formula; symmetry; functional; E_form [eV per atom]
NaSiON; Pna2₁; r2SCAN; -1.8
perovskite RbMnF₃; Pm3̄m; r2SCAN+U; -3.0
La2NbO4; I-42m; r2SCAN; -2.8
Ge5Se4S; C2/m; r2SCAN+rVV10; -0.2
LiHoCdP₂; P2/m; r2SCAN; -1.0
Be₆SiC₄; R3m; r2SCAN; -0.2
VPdSb2; P-3m1; r2SCAN+rVV10; -0.3
V3Te2; I4/mmm; r2SCAN+rVV10; -0.3
ordered In₀.₅Ga₁.₅Se₃; Pc; r2SCAN+rVV10; -0.7
ScSb₃S₆; Pbam; r2SCAN+rVV10; -0.8
Tm₂S₃; Ia3̄; r2SCAN; -2.4
RbPaN₂; R3̄m; r2SCAN; -1.4
TlFeO₂; P2₁; r2SCAN; -1.3
CaCo3C; Pm-3m; r2SCAN; 0.2
FePdAl₂; Fm3̄m; LDA; -0.6
VTc₂O₆; P4₂/mnm; r2SCAN+U; -2.0
LaBO3; R3m; HSE06; -3.1
ZnScNb2N5; P2/m; r2SCAN+rVV10; -1.2
GaSiBO5; Cmcm; r2SCAN; -2.4
Ni₄Bi₂S; Cmcm; r2SCAN+rVV10; -0.1
ReN2; P4/mbm; r2SCAN; 0.6
PuCmFe₄; F4̄3m; r2SCAN; 0.0
CuAuGeSe₃; P2₁/c; r2SCAN+rVV10; -0.2
Mg3ScN3; P2/m; r2SCAN; -1.2